Computed values

loss of one F atom from adsorbed CF$_{2}$O to the Ru(0001) surface, leaving CFO* and F*
functional: harmonic transition-state theory on rev-vdW-DF2
remark: this method missed its lab check on barriers
lg(k$_{fwd}$/s⁻¹) at 200 °C: 11.8
lg(k$_{fwd}$/s⁻¹) at 300 °C: 11.9
lg(k$_{fwd}$/s⁻¹) at 400 °C: 12.0
log10 of the reverse rate coefficient in s⁻¹ per surface site at 300 °C, for unit coverages of the reacting species: 3.0
log10 of the reactive uptake coefficient per gas-surface collision at T = 300 °C: 0.0

the reaction Mo((CH3)3CN)(N(CH3)2)* → Mo((CH3)3CN)* + N(CH3)2* on Mo(110)
functional: harmonic transition-state theory on optB88-vdW//rev-vdW-DF2
remark: the same calculation in rev-vdW-DF2 missed its lab check on barriers
lg(k$_{fwd}$/s⁻¹) at 200 °C: 6.0
lg(k$_{fwd}$/s⁻¹) at 300 °C: 7.2
lg(k$_{fwd}$/s⁻¹) at 400 °C: 8.1